Computed values

With HSE06 on r2SCAN geometries, we obtain for an O atom (bonded to 4 In; 3.95 Å from the defect) at an O vacancy holding two H (charge +2; as one H on metal and a hydroxyl; the missing O was bonded to 3 In; nearest metals In at 1.9 Å, In at 2.2 Å, In at 2.7 Å, In at 3.1 Å and In at 3.3 Å) in non-crystalline In-Zn oxide of metal composition In:Zn = 5:1 (remark: such values missed their lab check; a learned potential made the glass) a nuclear quadrupole coupling constant C_Q of ¹⁷O of 1.10 MHz.
With LAK on r2SCAN geometries, we obtain for an O atom (bonded to 2 Ga and 1 Zn; 2.24 Å from the defect) at interstitial H (charge -1; as a hydroxyl; nearest metals Ga at 2.4 Å, Ga at 2.7 Å, Ga at 2.7 Å, In at 2.7 Å and In at 2.8 Å) in amorphous In-Ga-Zn-O (In:Ga:Zn = 1:3:2) (remark: such values missed their lab check; a learned potential made the glass; metals trap two of the electrons, and in HSE06 such forms are almost never as stable as charge +1) a nuclear quadrupole coupling constant C_Q of ¹⁷O of 4.06 MHz.
Calculations on an O atom (bonded to 3 Ga; 2.83 Å from the defect) at an O vacancy (charge +2; the missing O was bonded to 3 Ga; nearest metals Ga at 1.8 Å, Ga at 1.9 Å, Ga at 3.3 Å, Ga at 3.5 Å and Ga at 3.6 Å) in amorphous In-Ga oxide (In:Ga = 1:5) with LAK on r2SCAN geometries (remark: such values missed their lab check; a learned potential made the glass; includes a lasting rearrangement of the glass) yield a nuclear quadrupole coupling constant C_Q of ¹⁷O of 4.33 MHz.
Calculations on an O atom (bonded to 3 In and 1 Zn at 2.11 to 2.27 Å) in amorphous In-Zn oxide (In:Zn = 2:1) (defect-free, quenched sample 5) with LAK on r2SCAN geometries (remark: such values missed their lab check; a learned potential made the glass) yield a nuclear quadrupole coupling constant C_Q of ¹⁷O of 3.10 MHz.
With LAK on r2SCAN geometries, we obtain for an O atom (bonded to 1 Ga and 2 Zn; to 1 In, 1 Ga and 1 Zn without the defect; 2.59 Å from the defect) at an O vacancy (charge +2; the missing O was bonded to 1 In and 3 Zn; nearest metals Zn at 2.0 Å, Zn at 2.0 Å, In at 2.4 Å, Zn at 2.5 Å and Zn at 2.9 Å) in amorphous In-Ga-Zn-O (In:Ga:Zn = 1:3:6) (remark: such values missed their lab check; a learned potential made the glass) a nuclear quadrupole coupling constant C_Q of ¹⁷O of 3.60 MHz.
Calculations on an O atom (bonded to 2 Ga and 1 Zn; 3.05 Å from the defect) at an O vacancy holding two H (charge +2; as one H on metal and a hydroxyl; the missing O was bonded to 3 Ga; nearest metals Ga at 1.8 Å, Ga at 1.8 Å, Ga at 2.5 Å, Ga at 3.3 Å and Ga at 3.4 Å) in amorphous Ga-Zn oxide (Ga:Zn = 5:1) with HSE06 on r2SCAN geometries (remark: such values missed their lab check; a learned potential made the glass) yield a nuclear quadrupole coupling constant C_Q of ¹⁷O of 5.53 MHz.
With r2SCAN with semicore states, we obtain for an O atom (bonded to 2 Ga and 1 Zn at 1.84 to 1.91 Å) in amorphous Ga-Zn oxide (Ga:Zn = 1:1) (defect-free, quenched sample 5) (remark: such values missed their lab check; a learned potential made the glass) a nuclear quadrupole coupling constant C_Q of ¹⁷O of 5.99 MHz.
Calculations on an O atom (bonded to 2 In, 1 Ga and 1 Zn; to 3 In and 1 Zn without the defect; 1.91 Å from the defect) at an O vacancy (charge +2; the missing O was bonded to 1 In, 1 Ga and 1 Zn; nearest metals Ga at 1.8 Å, Zn at 2.1 Å, In at 2.4 Å, Zn at 3.3 Å and In at 3.4 Å) in amorphous In-Ga-Zn-O (In:Ga:Zn = 5:1:3) with r2SCAN (remark: such values missed their lab check; a learned potential made the glass) yield a nuclear quadrupole coupling constant C_Q of ¹⁷O of 2.37 MHz and a quadrupolar asymmetry parameter ηQ of 0.88.
With LAK on r2SCAN geometries, we obtain for an O atom (bonded to 2 In and 2 Ga; to 2 In and 1 Ga without the defect; 3.41 Å from the defect) at interstitial H (charge -1; as a hydroxyl; nearest metals In at 2.5 Å, In at 2.5 Å, In at 2.5 Å, Ga at 2.9 Å and Ga at 3.1 Å) in amorphous In-Ga oxide (In:Ga = 1:2) (remark: such values missed their lab check; a learned potential made the glass; metals trap two of the electrons, and in HSE06 such forms are almost never as stable as charge +1; includes a lasting rearrangement of the glass) a nuclear quadrupole coupling constant C_Q of ¹⁷O of 1.61 MHz.
Calculations on an O atom (bonded to 2 Ga and 1 Zn at 1.81 to 1.94 Å) (the higher in coupling of 2 such) in amorphous In-Ga-Zn-O (In:Ga:Zn = 1:4:1) (no defects, quench #4) with r2SCAN with semicore states (remark: such values missed their lab check; a learned potential made the glass) yield a nuclear quadrupole coupling constant C_Q of ¹⁷O of 5.45 MHz.
Calculations on an O atom (bonded to 2 In and 2 Zn; 3.01 Å from the defect) at an O vacancy (charge 0; the missing O was bonded to 1 In and 3 Zn; nearest metals Zn at 1.6 Å, Zn at 1.8 Å, Zn at 1.8 Å, In at 2.6 Å and Zn at 3.1 Å) in amorphous In-Zn oxide (In:Zn = 1:3) with r2SCAN (remark: such values missed their lab check; a learned potential made the glass; the sign means little, as η is near 1) yield a nuclear quadrupole coupling constant C_Q of ¹⁷O of 1.26 MHz and a quadrupolar asymmetry parameter ηQ of 0.99.
Calculations on an O atom (bonded to 2 Ga and 1 Zn; 2.75 Å from the defect) at an O vacancy holding two H (charge 0; as two H on metals; the missing O was bonded to 2 Ga and 1 Zn; nearest metals Ga at 2.0 Å, Zn at 2.0 Å, Ga at 2.3 Å, Ga at 3.2 Å and Ga at 3.2 Å) in non-crystalline Ga-Zn oxide of metal composition Ga:Zn = 2:1 with LAK on r2SCAN geometries (remark: such values missed their lab check; a learned potential made the glass) yield a nuclear quadrupole coupling constant C_Q of ¹⁷O of 5.21 MHz.
With HSE06 on r2SCAN geometries, we obtain for an O atom (bonded to 2 In and 2 Zn; 3.04 Å from the defect) at an O vacancy holding one H (charge -1; as H on metal; the missing O was bonded to 1 In, 1 Ga and 2 Zn; nearest metals Ga at 2.0 Å, Zn at 2.1 Å, Zn at 2.1 Å, In at 2.5 Å and Ga at 3.3 Å) in amorphous In-Ga-Zn oxide (In:Ga:Zn = 3:1:2) (remark: such values missed their lab check; a learned potential made the glass; it may ionize in a larger cell; metals trap two of the electrons, and in HSE06 such forms are almost never as stable as charge +1) a nuclear quadrupole coupling constant C_Q of ¹⁷O of -1.69 MHz.
Calculations on an O atom (bonded to 2 Ga and 2 Zn; to 2 Ga and 1 Zn without the defect; 3.07 Å from the defect) at an O vacancy with one H 4.2 Å away (charge -1; as H on metal; the missing O was bonded to 1 In and 3 Zn; the metals nearest to the vacant site are Ga at 1.5 Å, In at 1.8 Å, Zn at 2.5 Å, Zn at 2.6 Å and Zn at 3.3 Å) in amorphous In-Ga-Zn-O (In:Ga:Zn = 1:1:4) with HSE06 on r2SCAN geometries (remark: such values missed their lab check; a learned potential made the glass; metals trap two of the electrons, and in HSE06 such forms are almost never as stable as charge +1) yield a nuclear quadrupole coupling constant C_Q of ¹⁷O of -3.09 MHz.
With r2SCAN, we obtain for an O atom (bonded to 1 Ga and 2 Zn; 3.53 Å from the defect) at an O vacancy (charge +2; the missing O was bonded to 4 Zn; nearest metals Zn at 2.2 Å, Zn at 2.6 Å, Zn at 2.8 Å, Ga at 3.1 Å and Zn at 3.3 Å) in non-crystalline Ga-Zn oxide of metal composition Ga:Zn = 1:2 (remark: such values missed their lab check; a learned potential made the glass; includes a lasting rearrangement of the glass) a nuclear quadrupole coupling constant C_Q of ¹⁷O of 4.53 MHz and a quadrupolar asymmetry parameter ηQ of 0.87.
Calculations on an O atom (neighbours Ga at 1.89 Å (which has 4 O), In at 2.25 Å (5 O), In at 2.35 Å (6 O), In at 2.36 Å (5 O); 2.48 Å from the defect) at an O vacancy holding one H (charge +1; as H on metal; the missing O was bonded to 4 In; nearest metals In at 2.0 Å, In at 2.2 Å, In at 2.2 Å, In at 2.3 Å and Ga at 3.3 Å) in amorphous In-Ga-Zn-O (In:Ga:Zn = 3:2:1) with HSE06 on r2SCAN geometries (remark: such values missed their lab check; a learned potential made the glass) yield a nuclear quadrupole coupling constant C_Q of ¹⁷O of -2.44 MHz and a quadrupolar asymmetry parameter ηQ of 0.54.
With HSE06 on r2SCAN geometries, we obtain for an O atom (bonded to 2 Ga and 1 Zn; 3.84 Å from the defect) at interstitial H (charge -1; as a hydroxyl; nearest metals Zn at 2.5 Å, Zn at 2.5 Å, Zn at 3.3 Å, Zn at 3.4 Å and Zn at 3.6 Å) in non-crystalline Ga-Zn oxide of metal composition Ga:Zn = 1:5 (remark: such values missed their lab check; a learned potential made the glass; it may ionize in a larger cell; metals trap two of the electrons, and in HSE06 such forms are almost never as stable as charge +1) a nuclear quadrupole coupling constant C_Q of ¹⁷O of 4.78 MHz.
Calculations on an O atom (bonded to 3 Ga at 1.85 to 2.00 Å) in amorphous In-Ga-Zn oxide (In:Ga:Zn = 2:3:1) (defect-free, quenched sample 6) with r2SCAN with semicore states (remark: such values missed their lab check; a learned potential made the glass) yield a nuclear quadrupole coupling constant C_Q of ¹⁷O of 5.89 MHz.
With HSE06 on r2SCAN geometries, we obtain for an O atom (bonded to 2 In and 2 Ga; 2.91 Å from the defect) at interstitial H (charge +1; as a hydroxyl; nearest metals In at 2.5 Å, In at 2.6 Å, In at 2.8 Å, Ga at 2.9 Å and In at 3.0 Å) in non-crystalline In-Ga oxide of metal composition In:Ga = 2:1 (remark: such values missed their lab check; a learned potential made the glass; includes a lasting rearrangement of the glass) a nuclear quadrupole coupling constant C_Q of ¹⁷O of 2.17 MHz.
Calculations on an O atom (bonded to 1 In and 2 Ga; 2.88 Å from the defect) at an O vacancy with one H 2.3 Å away (charge +1; as H on metal; the missing O was bonded to 1 In, 1 Ga and 1 Zn; the metals nearest to the vacant site are In at 2.1 Å, Zn at 2.4 Å, Ga at 3.3 Å, In at 3.5 Å and Zn at 3.7 Å) in amorphous InGaZnO4 of low density (5.24 g/cm³) with HSE06 on r2SCAN geometries (remark: such values missed their lab check; a learned potential made the glass; includes a lasting rearrangement of the glass) yield a nuclear quadrupole coupling constant C_Q of ¹⁷O of 5.33 MHz.
Calculations on an O atom (bonded to 4 In; 3.97 Å from the defect) at an O vacancy holding one H (charge +1; as H on metal; the missing O was bonded to 4 In; nearest metals In at 1.9 Å, In at 2.2 Å, In at 2.2 Å, In at 2.7 Å and In at 3.4 Å) in amorphous In2O3 with r2SCAN (remark: such values missed their lab check; a learned potential made the glass) yield a nuclear quadrupole coupling constant C_Q of ¹⁷O of -1.04 MHz and a quadrupolar asymmetry parameter ηQ of 0.72.
With LAK on r2SCAN geometries, we obtain for an O atom (bonded to 3 Ga; 2.66 Å from the defect) at an O vacancy (charge +2; the missing O was bonded to 1 In, 1 Ga and 1 Zn; nearest metals Ga at 1.9 Å, Zn at 2.1 Å, In at 3.0 Å, In at 3.1 Å and In at 3.4 Å) in amorphous In-Ga-Zn-O (In:Ga:Zn = 1:2:1) (remark: such values missed their lab check; a learned potential made the glass; the structure isn't a minimum in HSE06; includes a lasting rearrangement of the glass) a nuclear quadrupole coupling constant C_Q of ¹⁷O of 6.00 MHz.
With LAK on r2SCAN geometries, we obtain for an O atom (bonded to 1 In, 1 Ga and 2 Zn; 2.95 Å from the defect) at an O vacancy holding one H (charge +1; as H on metal; the missing O was bonded to 2 Ga and 1 Zn; nearest metals Ga at 1.7 Å, Zn at 2.1 Å, Ga at 2.8 Å, Zn at 2.9 Å and In at 3.4 Å) in amorphous In-Ga-Zn-O (In:Ga:Zn = 2:1:2) (remark: such values missed their lab check; a learned potential made the glass; includes a lasting rearrangement of the glass; the sign means little, as η is near 1) a nuclear quadrupole coupling constant C_Q of ¹⁷O of 2.21 MHz.
With LAK on r2SCAN geometries, we obtain for an O atom (bonded to 1 In and 4 Zn; 4.00 Å from the defect) at interstitial H (charge -1; as H on metal; nearest metals In at 1.8 Å, Zn at 1.8 Å, Zn at 2.8 Å, Zn at 2.9 Å and Zn at 3.0 Å) in non-crystalline In-Zn oxide of metal composition In:Zn = 1:5 (remark: such values missed their lab check; a learned potential made the glass; usually not the lowest form at this charge; the sign means little, as η is near 1) a nuclear quadrupole coupling constant C_Q of ¹⁷O of -1.46 MHz.
Calculations on an O atom (bonded to 1 In and 3 Zn; 3.74 Å from the defect) at an O vacancy (charge +2; the missing O was bonded to 4 In; nearest metals In at 2.2 Å, In at 2.3 Å, In at 2.4 Å, In at 2.8 Å and Zn at 3.2 Å) in non-crystalline In-Zn oxide of metal composition In:Zn = 1:1 with HSE06 on r2SCAN geometries (remark: such values missed their lab check; a learned potential made the glass; the sign means little, as η is near 1) yield a nuclear quadrupole coupling constant C_Q of ¹⁷O of 3.20 MHz.
Calculations on an O atom (bonded to 1 In and 4 Zn; to 2 In and 2 Zn without the defect; 3.71 Å from the defect) at interstitial H (charge -1; as a hydroxyl; nearest metals Zn at 2.2 Å, Zn at 2.4 Å, In at 2.5 Å, Zn at 2.7 Å and In at 2.7 Å) in amorphous In-Ga-Zn oxide (In:Ga:Zn = 5:1:6) with LAK on r2SCAN geometries (remark: such values missed their lab check; a learned potential made the glass; it may ionize in a larger cell; metals trap two of the electrons, and in HSE06 such forms are almost never as stable as charge +1) yield a nuclear quadrupole coupling constant C_Q of ¹⁷O of 3.09 MHz.
Calculations on an O atom (bonded to 3 Ga; 2.87 Å from the defect) at an O vacancy (charge +2; the missing O was bonded to 3 Ga; nearest metals Ga at 1.7 Å, Ga at 2.1 Å, Ga at 2.8 Å, Ga at 3.1 Å and Ga at 3.6 Å) in amorphous Ga2O3 with r2SCAN (remark: such values missed their lab check; a learned potential made the glass; includes a lasting rearrangement of the glass) yield a nuclear quadrupole coupling constant C_Q of ¹⁷O of 5.42 MHz and a quadrupolar asymmetry parameter ηQ of 0.40.
With LAK on r2SCAN geometries, we obtain for an O atom (bonded to 3 In at 2.08 Å) in amorphous In-Ga-Zn oxide (In:Ga:Zn = 4:1:1) (defect-free, quenched sample 7) (remark: such values missed their lab check; a learned potential made the glass) a nuclear quadrupole coupling constant C_Q of ¹⁷O of 5.22 MHz.
With r2SCAN with semicore states, we obtain for an O atom (bonded to 1 In, 2 Ga and 1 Zn at 1.92 to 2.20 Å) in amorphous In-Ga-Zn-O (In:Ga:Zn = 3:1:1) (no defects, quench #7) (remark: such values missed their lab check; a learned potential made the glass) a nuclear quadrupole coupling constant C_Q of ¹⁷O of 3.52 MHz.
Calculations on an O atom (bonded to 2 In, 1 Ga and 1 Zn; 2.85 Å from the defect) at an O vacancy (charge +2; the missing O was bonded to 2 In and 2 Zn; nearest metals In at 2.4 Å, In at 2.4 Å, Zn at 2.6 Å, Zn at 3.4 Å and Zn at 3.5 Å) in amorphous In-Ga-Zn-O (In:Ga:Zn = 2:1:3) with HSE06 on r2SCAN geometries (remark: such values missed their lab check; a learned potential made the glass) yield a nuclear quadrupole coupling constant C_Q of ¹⁷O of 2.01 MHz.
Calculations on an O atom (bonded to 1 In and 2 Ga; 2.50 Å from the defect) at an O vacancy holding one H (charge -1; as H on metal; the missing O was bonded to 2 In and 1 Ga; nearest metals Ga at 1.5 Å, In at 1.8 Å, In at 2.3 Å, Ga at 3.0 Å and Ga at 3.3 Å) in non-crystalline In-Ga oxide of metal composition In:Ga = 1:1 with r2SCAN (remark: such values missed their lab check; a learned potential made the glass; it may ionize in a larger cell; metals trap two of the electrons, and in HSE06 such forms are almost never as stable as charge +1) yield a nuclear quadrupole coupling constant C_Q of ¹⁷O of 5.29 MHz and a quadrupolar asymmetry parameter ηQ of 0.12.